Calculated properties

Formula  Case  Functional  Remark  Isotropic ⁷³Ge hyperfine coupling a [MHz]  Axial ⁷³Ge hyperfine coupling b (A∥ = a + 2b) [MHz]
Ge  Ta substitutional (Ta$_\text{Ge}$), at the measured lattice, charge -1, spin 1, about Td symmetry, nucleus: Ge with 3 Ge at 2.44 Å and 1 Ta at 2.52 Å, 2.52 Å from the atom with the most spin, mean of 4 alike  r2SCAN on HSE06 geometries  the isotropic part lacks core polarization  12.7  0.31
rutile GeO$_{2}$  vacancy–As defect pair (v$_\text{O}$–As$_\text{Ge}$), charge 0, spin 1/2, about Cs symmetry, nucleus: Ge with 5 O at 1.87 to 1.96 Å, with the most spin  r2SCAN on HSE06 geometries  this charge is never the stable one; the isotropic part lacks core polarization  -686  -12.4